Ga8P4AsNSb2 in Cm, monoclinic was studied in vdW-DF2 (remark: doubtful: it includes the strain energy of another functional's geometry), where its enthalpy of mixing ΔH_mix from the P3m1 end members Ga4P2AsSb and Ga4P2NSb equals -2.887 meV per atom.